Q: What does DFT-LDA give for Mn at the Σ11 (113)[1-10] symmetric tilt grain boundary in bcc Mo (substituting for Mo, 3.04 solute atoms per nm²) (remark: the functionals differ on the solute's moment)?
A: The μ(Mn solute) is 0.00 μ_B.